Calculated properties

Within G0W0@ωB97X-D3(BJ)//ωB97X-D3(BJ), gaseous InH(OMe)2 (name: hydridodimethoxoindium) (remark: not checked against measurements) is found to have an ionization energy of occupied level 8, counted from the highest, degenerate levels grouped of 15.1 eV, an ionization energy of occupied level 9, counted from the highest, degenerate levels grouped of 15.3 eV, an ionization energy of occupied level 10, counted from the highest, degenerate levels grouped of 16.0 eV, an ionization energy of occupied level 11, counted from the highest, degenerate levels grouped of 21.5 eV, an ionization energy of occupied level 12, counted from the highest, degenerate levels grouped of 25.0 eV and an ionization energy of occupied level 13, counted from the highest, degenerate levels grouped of 29.9 eV.

a supported Sn_6 cluster on bare TaC(100) (unreacted on the surface) was studied in RPBE (remark: the same calculation in r2SCAN+rVV10 missed its lab check; a larger cell may hold a lower, longer shape), where its heaped or upright form energy, taken relative to the flat-lying form equals 0.50 eV.

the 3-cation-layer free-standing (001) slab of α-PbO<sub>2</sub>-structured SnO<sub>2</sub> (Pbcn) (hkl relative to a 4.7 Å × 5.7 Å × 5.2 Å cell, unpassivated) was studied in r²SCAN+rVV10 (remark: not checked against measurements), where its surface energy γ (mean of both faces) equals 1.93 J/m^2, its energy relative to bulk rutile (P42/mnm) equals 1129.3 meV per cation, its energy of the parent bulk crystal relative to bulk rutile (P42/mnm) equals 41.3 meV per cation and its abs(E<sub>vac</sub>(top face) − E<sub>vac</sub>(bottom face)) equals 0.00 eV.

Within PBEsol (partly with r²SCAN force constants) + T-matrix and Boltzmann transport, an iron-for-silicon substitution (FeSi) in zinc-blende Ge<sub>0.5</sub>Si<sub>0.5</sub> (space group F-43m) (modeled as ordered, net defect charge -2 e, 2S = 4, defects at 1 × 10²⁶ m⁻³, scattering by free carriers omitted) (remark: the same calculation in r2SCAN missed its lab check on dopants that give free carriers; leaves out scattering by the defect's spin or reorientation; the real, disordered material conducts heat much less well; sensitive to a small gap between the defect's levels) is found to have a lattice thermal conductivity (LTC) at T = 200 K of 55.9 W/m·K, a lattice thermal conductivity (LTC) at T = 400 K of 31.9 W/m·K and a lattice thermal conductivity (LTC) at T = 600 K of 23.3 W/m·K.

Interstitial C next to interstitial H in 4H-SiC (space group P63mc) (net spin 0 μB at charge +1 and 1 μB at charge 0) was studied in DD-r²SCAN, where its ε(0/+) − E<sub>v</sub> equals 1.41 eV and its E<sub>c</sub> − ε(0/+) equals 2.10 eV.

An osmium-for-aluminum substitution (OsAl) in α-aluminum oxide (charge 0, spin 1/2, about C3 symmetry, nucleus: Al with 6 O at 1.85 to 1.99 Å, 3.55 Å from the atom with the most spin, mean of 3 alike) was studied in DD-PBE0 on HSE06 geometries, where its quadrupole coupling constant C<sub>Q</sub>(²⁷Al) equals -3.64 MHz and its Voronoi atomic spin population ρ equals 0.001 electrons.

Within LAK on r²SCAN+rVV10 geometries, γ-InSe in space group R3m with Ge on 3.12% of its In sites, N(Ge) = 5.3×10²⁰ cm⁻³ (layered bulk, q = 0 dopants in a periodic supercell, site adjacent to 3 Se and 1 In on the +z side of its layer, cell fixed at the host r2SCAN+rVV10 lattice, dopant site 3m, spin-orbit coupling not included) (remark: not checked against measurements; another form is close in energy, and other methods may prefer it) is found to have a calculated mean energy of the in-gap dopant band (majority spin, VBM = 0) of 0.87 eV, a calculated lowest energy of the dopant-induced majority-spin band in the gap, referenced to the top of the valence band of 0.71 eV, a calculated height of the majority-spin in-gap dopant band top above the VB edge of 0.92 eV, an occupation of the spin-up (majority) impurity band in the bandgap of 100 %, a projection of the spin-up (majority) in-gap impurity band onto the Ge atom of 22 % and a projection of the spin-up (majority) in-gap impurity band onto the atoms adjacent to Ge of 49 %.

the step HCOOH* → HCO* + OH* on the (110) surface of molybdenum precovered with 2.3 (EtCp) per nm² (surface cell area 1.75 nm²) was studied in optB88-vdW//rev-vdW-DF2 (remark: not checked against measurements), where its ΔE of reaction with adsorbates at infinite separation equals -1.31 eV.

Within PBE0-D3(BJ)//ωB97X-D3(BJ), the gas-phase dissociative ionization e⁻ + VCl3(OSiMe3) → VCl2(OSiMe3)⁺ + Cl + 2 e⁻ (remark: not checked against measurements) is found to have a 0 K thermochemical threshold energy of 11.32 eV.

A fluorine-for-sulfur substitution (FS) in 2H-molybdenum disulphide (space group P6<sub>3</sub>/mmc) (overall spin moment 0 μB when the defect charge is +1, 1 μB when it is 0) was studied in DD-r²SCAN (remark: the carrier changes its orbital on the way; such barriers missed their lab check, and real ones can be far lower), where its Marcus barrier for electron capture in charge state +1 equals 0.16 eV, its classical hole trapping barrier from configuration-coordinate potential energy curves, defect charge 0 before capture equals 0.03 eV and its Marcus activation energy for hole capture by the defect in charge state 0 equals 0.04 eV.

Within ωB97M-V//ωB97X-D3(BJ), the gas-phase ligand exchange Pt(CH2CHCH2)2 + SiH3N(CH3)2 → Pt(CH2CHCH2)(N(CH3)2) + SiH3CH2CHCH2 (remark: not checked against measurements) is found to have a H(TS) − ΣH(isolated starting reactants) at 298 K for step 1 of 2 on the singlet path of 89.9 kJ/mol.

Within r²SCAN+rVV10, the band of the O-H stretch of OH bonded to Hf (the 3rd highest in wavenumber of 3 such; one mode per cell) at the reacting site after the step O-HfCl(OH)2* + H2O → O-Hf(OH)3* + HCl (earlier: HfCl4 binds at O-H and loses Cl as HCl, then H2O replaces the grafted group's Cl with OH, releasing HCl (twice)) on α-cristobalite SiO2(101) with 4.9 single silanols per nm² (1.6 nm² cell) (remark: not checked against measurements; the product may have lower forms) is found to have a per-cell infrared absorption intensity for light polarized normal to the surface of 21 km/mol.